Compound  Symmetry  System  Functional  Remark  Result
Pd3CoSe2Te2  P3m1  biaxial ε∥ = -1.2%, (0001) plane  DFT (PBE)  -  N(E) within ~0.2 eV of EF 0.708 states/eV per atom; strain energy per atom 2.045 meV/atom; mean biaxial stress (tension positive) -1.432 GPa
iron monosulfide  P4/nmm  -  DFT-LDA  -  N(E) within ~0.2 eV of EF 0.509 states/eV per atom; avg. Fermi velocity vF 3.267 10⁵ m/s
MnNbGa2  Pmn21  -  DFT (PBEsol)  not the ground state  N(E) within ~0.2 eV of EF 0.584 states/eV per atom; electron spin polarization in an energy window around EF 3.44 %; largest atomic spin magnetic moment 2.096 μB
YFe2Si2  I4/mmm  biaxial ε∥ = +1%, (001) plane  PW91  -  N(E) within ~0.2 eV of EF 0.852 states/eV per atom
HgZn2PAs  P4mm  -  LAK  -  N(E) within ~0.2 eV of EF 0.419 states/eV per atom
WMoPtSi3  Amm2  lattice fixed to that of WMoGeSi3  DFT (PBEsol)  -  N(E) within ~0.2 eV of EF 0.711 states/eV per atom
BaSrRu2O6  Imm2  under 20 GPa  rev-vdW-DF2  -  N(E) within ~0.2 eV of EF 0.658 states/eV per atom; electron spin polarization in an energy window around EF 5.92 %; largest atomic spin magnetic moment 0.797 μB
ZrTaSi2  P21/m  -  BLYP  -  N(E) within ~0.2 eV of EF 0.452 states/eV per atom
Ru2RhNi  Pmmm  -  LAK  -  N(E) within ~0.2 eV of EF 1.280 states/eV per atom; avg. Fermi velocity vF 3.465 10⁵ m/s
Ba3WSe6  Fm-3m  -  DFT (PBE)  -  N(E) within ~0.2 eV of EF 0.422 states/eV per atom
Ta2NbN3  P-62m  -  DFT-LDA  -  N(E) within ~0.2 eV of EF 0.127 states/eV per atom
TiIr2NiSi4  Pm  -  DFT (PBEsol)  -  N(E) within ~0.2 eV of EF 0.560 states/eV per atom
gallium(III) antimonide  Fm-3m  -  r2SCAN meta-GGA  -  N(E) within ~0.2 eV of EF 0.551 states/eV per atom; avg. Fermi velocity vF 11.65 10⁵ m/s
Ru3Ga2Sb2  C2/m  -  DFT (PBE)  -  N(E) within ~0.2 eV of EF 0.633 states/eV per atom
TiZrN2  P-6m2  -  WC  -  N(E) within ~0.2 eV of EF 0.272 states/eV per atom; avg. Fermi velocity vF 4.281 10⁵ m/s
Ba2AlAsSe6  P4/mmm  -  DFT (PBE)  -  N(E) within ~0.2 eV of EF 0.676 states/eV per atom
TiWTaC3  P3m1  biaxially strained by -1.5% in the (0001) plane, cell otherwise fixed  r2SCAN meta-GGA  -  N(E) within ~0.2 eV of EF 0.319 states/eV per atom
1T-titanium(IV) selenide  -  -  rev-vdW-DF2  -  N(E) within ~0.2 eV of EF 0.310 states/eV per atom; avg. Fermi velocity vF 3.856 10⁵ m/s
W2CoAg  Pmmm  on the lattice of Ru2CoAg  DFT (PBE)  -  N(E) within ~0.2 eV of EF 0.805 states/eV per atom; avg. Fermi velocity vF 3.088 10⁵ m/s; electron spin polarization in an energy window around EF 12.57 %; polarization-averaged intraband plasma energy 4.703 eV; mean ρ0 × λ over crystal directions 10.13 10⁻¹⁶ Ω m²
SnTiC2  R-3m  biaxially strained by -3.6% in the (0001) plane, cell otherwise fixed  DFT (PBEsol)  -  N(E) within ~0.2 eV of EF 0.212 states/eV per atom; avg. Fermi velocity vF 5.465 10⁵ m/s; strain energy per atom 57.04 meV/atom; mean biaxial stress (tension positive) -22.79 GPa
Au6CSi2  P-62m  -  DFT (PBE)  doubtful  N(E) within ~0.2 eV of EF 0.354 states/eV per atom
Ti2VC3  Immm  +0.5% biaxial strain in the (100) plane  DFT (PBEsol)  -  N(E) within ~0.2 eV of EF 0.333 states/eV per atom; strain energy per atom 0.865 meV/atom; mean biaxial stress (tension positive) 3.088 GPa
Cu2PbPAs  P4mm  -  WC  -  N(E) within ~0.2 eV of EF 0.341 states/eV per atom
NbMoCo  Ima2  -  DFT-LDA  -  N(E) within ~0.2 eV of EF 1.079 states/eV per atom
NbWTe4  P-6m2  -  DFT-LDA  -  N(E) within ~0.2 eV of EF 0.558 states/eV per atom
Sr2HfRuO6  I4/m  biaxial ε∥ = +1%, (100) plane  DFT (PBEsol)  -  N(E) within ~0.2 eV of EF 0.272 states/eV per atom; electron spin polarization in an energy window around EF -93.46 %; largest atomic spin magnetic moment 1.382 μB; strain energy per atom 2.371 meV/atom; mean biaxial stress (tension positive) 3.187 GPa
HfZrAlN3  P3m1  -  RPBE  -  N(E) within ~0.2 eV of EF 0.162 states/eV per atom
FeCoPd  P3m1  uniaxial [0001] strain of +2%  DFT (PBEsol)  -  N(E) within ~0.2 eV of EF 1.221 states/eV per atom; avg. Fermi velocity vF 2.428 10⁵ m/s; electron spin polarization in an energy window around EF -72.19 %; largest atomic spin magnetic moment 2.688 μB; strain energy per atom 3.241 meV/atom; stress along the uniaxial loading direction (positive for tension) 4.087 GPa
Ge5C3  Pmm2  -  DFT (PBEsol)  -  N(E) within ~0.2 eV of EF 0.110 states/eV per atom
Mn2Ge2Se3Te  Pm  uniaxial [100] strain of -2.4%  DFT-LDA  -  N(E) within ~0.2 eV of EF 0.361 states/eV per atom; electron spin polarization in an energy window around EF -10.61 %; largest atomic spin magnetic moment 4.090 μB
NbOTe  Cmmm  -  WC  -  N(E) within ~0.2 eV of EF 0.721 states/eV per atom
HfTa2ZrSi4  Pmm2  biaxially strained by +3% in the (001) plane, cell otherwise fixed  SCAN  -  N(E) within ~0.2 eV of EF 0.400 states/eV per atom